Computed values

| crystal | symmetry | method | theoretical bandgap energy [eV] |
|---|---|---|---|
| TiSn2O6 | P42/mnm | DFT (PBE) | 1.7 |